## non-crystalline In–Ga–Zn oxide with [In]:[Ga]:[Zn] = 1:4:1, Ga atom (neighbours O at 1.87, 1.87, 1.91 and 2.01 Å; H at 1.80 Å; nearest metal In at 2.95 Å; 1.8 Å from the defect) at interstitial H (charge -1; as H on metal; nearest metals Ga at 1.8 Å, In at 1.9 Å, Ga at 2.8 Å, Ga at 3.0 Å and Zn at 3.2 Å)
HSE06 ΔSCF on r2SCAN geometries results
remark: not checked against measurements; a learned potential made the glass; usually not the lowest form at this charge; without the cell's charged background, about 0.2 eV higher per unit of positive charge
core-level Ga 2p binding-energy shift (relative to its element's mean in the defect-free film): -0.17 eV

## amorphous In-Ga oxide (In:Ga = 1:5), Ga atom (neighbours O at 1.79, 1.85, 1.86 and 1.96 Å; nearest metal Ga at 2.90 Å; 1.8 Å from the defect) at an O vacancy (charge +2; the missing O was bonded to 3 Ga; nearest metals Ga at 1.8 Å, Ga at 2.0 Å, Ga at 2.3 Å, Ga at 2.5 Å and Ga at 3.2 Å)
LAK ΔSCF on r2SCAN geometries results
remark: not checked against measurements; a learned potential made the glass; includes a lasting rearrangement of the glass; without the cell's charged background, about 0.2 eV higher per unit of positive charge
core-level Ga 2p binding-energy shift (relative to its element's mean in the defect-free film): 0.49 eV

## Ga-Zn-O in the amorphous phase (Ga:Zn at. ratio 1:1), Ga atom (neighbours O at 1.82, 1.90, 1.98 and 2.25 Å; H at 1.67 Å; nearest metal Zn at 2.87 Å; 1.67 Å from the defect) at an O vacancy holding two H (charge 0; as two H on metals; the missing O was bonded to 2 Ga and 1 Zn; nearest metals Ga at 1.8 Å, Zn at 2.0 Å, Zn at 3.0 Å, Zn at 3.1 Å and Ga at 3.2 Å)
r2SCAN ΔSCF results
remark: not checked against measurements; a learned potential made the glass; includes a lasting rearrangement of the glass
core-level Ga 2p binding-energy shift (relative to its element's mean in the defect-free film): 0.37 eV

## wurtzite GaN [P63mc], Sc on Ga's site next to a vacancy of Ga, charge -3, atom: Ga with 4 N at 1.84 to 2.00 Å, 3.1 Å from the defect
r2SCAN ΔSCF results
remark: such values missed their lab check, which had only other elements
core-level Ga 2p binding-energy shift (relative to the perfect crystal): -1.39 eV
initial-state part of the Ga 2p shift (relative to the perfect crystal): -1.38 eV
final-state (screening) part of the Ga 2p shift (relative to the perfect crystal): -0.01 eV